## Ba0.5Sr0.5ZrO3/KNbO3 grown on PrScO3(001)
a dielectric-dependent hybrid+SOC results
remark: this method failed a lab check: barrier for electrons
conduction-band offset (KNbO3 minus Ba0.5Sr0.5ZrO3): -2.277 eV

## Cd0.125Mg0.875S/Ge grown on Ge(110)
HSE06+SOC results
remark: this method failed a lab check: barrier for electrons
conduction-band offset (Ge minus Cd0.125Mg0.875S): -0.353 eV

## InP/GaAs0.4375Sb0.5625 grown on InP(001)
HSE06+SOC results
conduction-band offset (GaAs0.4375Sb0.5625 minus InP): 0.180 eV
valence-band offset (InP minus GaAs0.4375Sb0.5625): -0.872 eV
calculated Eg(InP): 1.384 eV
calculated Eg(GaAs0.4375Sb0.5625): 0.693 eV

## In0.1875Ga0.8125P/In0.25Al0.0625Ga0.6875P grown on GaAs(001)
HSE06+SOC results
conduction-band offset (In0.25Al0.0625Ga0.6875P minus In0.1875Ga0.8125P): 0.037 eV
valence-band offset (In0.1875Ga0.8125P minus In0.25Al0.0625Ga0.6875P): 0.056 eV
calculated Eg(In0.1875Ga0.8125P): 1.849 eV
calculated Eg(In0.25Al0.0625Ga0.6875P): 1.942 eV

## In0.75Al0.25P/AlAs grown on GaAs(001)
HSE06+SOC results
conduction-band offset (AlAs minus In0.75Al0.25P): -0.045 eV
valence-band offset (In0.75Al0.25P minus AlAs): 0.014 eV
calculated Eg(In0.75Al0.25P): 2.002 eV
calculated Eg(AlAs): 1.971 eV

## Cd0.75Mg0.25S/Zn0.1875Mg0.8125S0.625Te0.375 grown on InP(001)
HSE06+SOC results
conduction-band offset (Zn0.1875Mg0.8125S0.625Te0.375 minus Cd0.75Mg0.25S): 1.007 eV
valence-band offset (Cd0.75Mg0.25S minus Zn0.1875Mg0.8125S0.625Te0.375): -0.864 eV
calculated Eg(Cd0.75Mg0.25S): 2.536 eV
calculated Eg(Zn0.1875Mg0.8125S0.625Te0.375): 2.679 eV

## AlSb/Al0.6875Ga0.3125As0.25Sb0.75 grown on GaSb(110)
HSE06+SOC results
conduction-band offset (Al0.6875Ga0.3125As0.25Sb0.75 minus AlSb): -0.144 eV
valence-band offset (AlSb minus Al0.6875Ga0.3125As0.25Sb0.75): -0.018 eV
calculated Eg(AlSb): 1.433 eV
calculated Eg(Al0.6875Ga0.3125As0.25Sb0.75): 1.271 eV

## Hg0.4375Zn0.5625S0.875Te0.125/AlAs0.8125Sb0.1875 grown on Ge0.90625Sn0.09375(110)
HSE06+SOC results
remark: this method failed a lab check: barrier for electrons
conduction-band offset (AlAs0.8125Sb0.1875 minus Hg0.4375Zn0.5625S0.875Te0.125): 0.917 eV

## Hg0.6875Mg0.3125S/CdS0.5Se0.5 on InP(001)
HSE06+SOC results
conduction-band offset (CdS0.5Se0.5 minus Hg0.6875Mg0.3125S): 0.397 eV
valence-band offset (Hg0.6875Mg0.3125S minus CdS0.5Se0.5): -0.042 eV
calculated Eg(Hg0.6875Mg0.3125S): 1.300 eV
calculated Eg(CdS0.5Se0.5): 1.655 eV

## Ba0.5Ca0.5HfO3/BiScO3 grown on LaInO3(001)
a dielectric-dependent hybrid+SOC results
remark: this method failed a lab check: barrier for electrons
conduction-band offset (BiScO3 minus Ba0.5Ca0.5HfO3): -1.516 eV

## Zn0.375Mg0.625S/Ge grown on Ge(110)
HSE06+SOC results
remark: this method failed a lab check: barrier for electrons
conduction-band offset (Ge minus Zn0.375Mg0.625S): -0.316 eV

## CaZr0.5Hf0.5O3/BaTi0.25Ge0.75O3 grown on CaZr0.5Hf0.5O3(001)
a dielectric-dependent hybrid+SOC results
remark: this method failed a lab check: barrier for electrons
conduction-band offset (BaTi0.25Ge0.75O3 minus CaZr0.5Hf0.5O3): -2.795 eV

## Al0.625Ga0.375P/Al0.5Ga0.5P grown on Al0.625Ga0.375P(110)
HSE06+SOC results
conduction-band offset (Al0.5Ga0.5P minus Al0.625Ga0.375P): 0.065 eV
valence-band offset (Al0.625Ga0.375P minus Al0.5Ga0.5P): -0.071 eV
calculated Eg(Al0.625Ga0.375P): 2.237 eV
calculated Eg(Al0.5Ga0.5P): 2.231 eV

## AlAs0.75Sb0.25/Al0.3125Ga0.6875As0.9375Sb0.0625 grown on AlAs(001)
HSE06+SOC results
conduction-band offset (Al0.3125Ga0.6875As0.9375Sb0.0625 minus AlAs0.75Sb0.25): 0.152 eV
valence-band offset (AlAs0.75Sb0.25 minus Al0.3125Ga0.6875As0.9375Sb0.0625): -0.035 eV
calculated Eg(AlAs0.75Sb0.25): 1.430 eV
calculated Eg(Al0.3125Ga0.6875As0.9375Sb0.0625): 1.547 eV

## In0.9375Al0.0625As0.25P0.75/InP grown on InP(001)
HSE06+SOC results
conduction-band offset (InP minus In0.9375Al0.0625As0.25P0.75): 0.033 eV
valence-band offset (In0.9375Al0.0625As0.25P0.75 minus InP): 0.126 eV
calculated Eg(In0.9375Al0.0625As0.25P0.75): 1.225 eV
calculated Eg(InP): 1.384 eV

## AlAs0.125Sb0.875/Al0.3125Ga0.6875Sb grown on GaSb(001)
HSE06+SOC results
conduction-band offset (Al0.3125Ga0.6875Sb minus AlAs0.125Sb0.875): -0.148 eV
valence-band offset (AlAs0.125Sb0.875 minus Al0.3125Ga0.6875Sb): -0.376 eV
calculated Eg(AlAs0.125Sb0.875): 1.508 eV
calculated Eg(Al0.3125Ga0.6875Sb): 0.984 eV